Computed values

Calculations on a neutral Ga self-interstitial in AlGa5As5Sb (Pm, #6) (24-atom host supercell, chemical potentials taken from the elemental phases) with GGA-PBEsol (remark: doubtful) yield an E_f of 2.05 eV. Calculations on a neutral Sn-site vacancy (site 3 of 3) in SiSn (C2, #5) (Sn-rich environment, 30 atoms per supercell) with HSE06 hybrid DFT (remark: doubtful: it includes the strain energy of another functional's geometry) yield an E_f of 2.57 eV. Calculations on neutral interstitial C in PbScBa2O6 (Fm-3m, #225) (30-atom host supercell, chemical potentials taken from the elemental phases) with r2SCAN meta-GGA (remark: doubtful) yield an E_f of -3.18 eV. With rVV10, we obtain for a neutral Se-on-Sn antisite in Sn2ZrHf2Se10 (P-3m1, #164) (45-atom host supercell, chemical potentials taken from the elemental phases) an E_f of 1.37 eV. Calculations on a neutral F-site vacancy in YCaSe2F (P4/nmm, #129) (30-atom host supercell, chemical potentials taken from the elemental phases) with DFT-LDA (remark: doubtful: it includes the strain energy of another functional's geometry) yield an E_f of 4.75 eV. Calculations on a neutral U-site vacancy in U2N2Te (P-3m1, #164) (30-atom host supercell, chemical potentials taken from the elemental phases) with rVV10 yield an E_f of 3.72 eV. With r2SCAN+rVV10, we obtain for a neutral Rh-on-Ga antisite in Rh3PtGa2 (P2/m) (24-atom cell, from the pure elements) (remark: doubtful: it includes the strain energy of another functional's geometry) an E_f of 1.99 eV. Calculations on a neutral B-site vacancy in Al2GaBP4 (P3m1, #156) (32-atom host supercell, chemical potentials taken from the elemental phases) with r2SCAN meta-GGA (remark: doubtful: the cell, or its vacuum, may be too small for this result) yield an E_f of 1.04 eV. With rev-vdW-DF2, we obtain for a neutral W-on-Mo antisite (site 1 of 2) in Mo2W2Se3Te5 (P3m1, #156) (36-atom host supercell, chemical potentials taken from the elemental phases) an E_f of 0.50 eV. Calculations on a neutral N-site vacancy (site 1 of 3) in Al2In2N3P (Pm, #6) (biaxial ε∥ = -2.4%, (001) plane in the ordered lattice's basis, cell size 32 atoms, μi at pure-element values) with optB88-vdW (remark: doubtful: it includes the strain energy of another functional's geometry) yield an E_f of -1.07 eV. Calculations on a neutral Sc-on-Sn antisite (site 1 of 2) in Sn3Pt12Sc (P4/mmm, #123) (32-atom host supercell, chemical potentials taken from the elemental phases) with DFT-LDA (remark: doubtful: it includes the strain energy of another functional's geometry) yield an E_f of -2.67 eV. Calculations on a neutral Zn vacancy (site 2 of 2) in Mg3Zn4O7 (Imm2) (28-atom cell, from the pure elements) with HSE06 hybrid DFT (remark: doubtful: it includes the strain energy of another functional's geometry) yield an E_f of 6.95 eV. Calculations on a neutral Fe-on-Ni antisite (site 1 of 2) in Ni6PdFe (P-6m2, #187) (24-atom host supercell, chemical potentials taken from the elemental phases) with GGA-PBEsol yield an E_f of -0.17 eV. Calculations on a neutral Ca vacancy in CaMg2MnSe4 (Fmmm) (32-atom cell, from the pure elements) with HSE06 hybrid DFT (remark: doubtful: it includes the strain energy of another functional's geometry) yield an E_f of 5.62 eV. Calculations on a neutral Cr-site vacancy (next to 8 Al and 6 Cr) in AlCr (Pnma, #62) (Al-rich environment, 32 atoms per supercell) with PET-OMat-S (machine-learned potential) yield an E_f of 0.84 eV. Calculations on a neutral O-site vacancy (site 2 of 2) in RhIrLa2P2O2 (P-4m2, #115) (32-atom host supercell, chemical potentials taken from the elemental phases) with GGA-PBEsol yield an E_f of 5.11 eV. With SevenNet-0+D3(BJ) (machine-learned potential), we obtain for a neutral Ag-site vacancy in Ag2PdF5 (P-1, #2) (32-atom host supercell, chemical potentials taken from the elemental phases) an E_f of 0.67 eV. With HSE06 hybrid DFT, we obtain for a neutral Te-site vacancy (next to 3 Cd and 1 Hg) in HgCd3Te4 (Pmm2, #25) (32-atom host supercell, chemical potentials taken from the elemental phases) an E_f of 2.06 eV. Calculations on a neutral Zn-on-Zr antisite in Bi2ZnZr3Hf3 (P31m, #157) (27-atom host supercell, chemical potentials taken from the elemental phases) with r2SCAN meta-GGA yield an E_f of 2.01 eV. With GGA-PBEsol, we obtain for a neutral Ge interstitial in Hf3Ti2Ge3 (P63/mcm) (32-atom cell, from the pure elements) an E_f of 0.35 eV. With PET-OMat-S (machine-learned potential), we obtain for a neutral Ga vacancy in In2GaPAs2 (P1) (36-atom cell, from the pure elements) an E_f of 3.19 eV. With GGA-PBEsol, we obtain for neutral interstitial H in Ga4NiRuY2 (Amm2, #38) (32-atom host supercell, chemical potentials taken from the elemental phases) an E_f of -0.32 eV. Calculations on a neutral S self-interstitial in SnTl2MgS4 (I-42m, #121) (32-atom host supercell, chemical potentials taken from the elemental phases) with r2SCAN meta-GGA yield an E_f of 1.17 eV. With r2SCAN meta-GGA, we obtain for a neutral Fe-site vacancy (next to 8 Fe, 2 Ni and 2 Pt) in NiPdPtFe9 (Pm, #6) (24-atom host supercell, chemical potentials taken from the elemental phases) (remark: doubtful: it includes the strain energy of another functional's geometry) an E_f of 1.16 eV. Calculations on a neutral S vacancy (4-fold site) in V2AuS4 (Imm2) (35-atom cell, from the pure elements) with GGA-PBEsol yield an E_f of 2.52 eV. With MS-PBEl, we obtain for a neutral La-on-Y antisite in LuYLa2O6 (P21/c, #14) (40-atom host supercell, chemical potentials taken from the elemental phases) (remark: doubtful: it includes the strain energy of another functional's geometry) an E_f of 1.21 eV. With DFT-LDA, we obtain for a neutral In-site vacancy in AlInI4 (P21/m, #11) (24-atom host supercell, chemical potentials taken from the elemental phases) (remark: doubtful: it includes the strain energy of another functional's geometry) an E_f of 1.11 eV. Calculations on a neutral As-on-Al antisite in Al2CaAs2 (R-3m, #166) (65-atom host supercell, chemical potentials taken from the elemental phases) with MACE-MPA-0 (machine-learned potential) yield an E_f of 1.09 eV. With BEEF-vdW, we obtain for a neutral Mg-site vacancy in Pd6NbMg (P4/mmm, #123) (32-atom host supercell, chemical potentials taken from the elemental phases) (remark: doubtful: it includes the strain energy of another functional's geometry) an E_f of 2.99 eV. With r2SCAN meta-GGA, we obtain for a neutral Bi self-interstitial in Bi3Pd2Ba (R-3m, #166) (24-atom host supercell, chemical potentials taken from the elemental phases) an E_f of 0.71 eV. With PET-OMat-S (machine-learned potential), we obtain for a neutral Pt interstitial in Pt4CuSe8 (R-3m) (26-atom cell, from the pure elements) an E_f of 0.71 eV. With r2SCAN meta-GGA, we obtain for a neutral Pd-site vacancy (site 5 of 5) in GaPd14V (P4/mmm, #123) (32-atom host supercell, chemical potentials taken from the elemental phases) an E_f of 1.16 eV.